Computed values

GGA-PBEsol run on cesium tin(IV) iodide double perovskite, under biaxial strain of -0.75% in the (001) plane finished: calculated band gap = 0.00 eV